Calculated properties

| Crystal | Space group | Method | E_form [eV per atom] |
|---|---|---|---|
| Al4CaAs4Se | No. 160 | DFT (r2SCAN) | -0.83 |
| AgInAt4 | I-4 | DFT (r2SCAN) | -0.67 |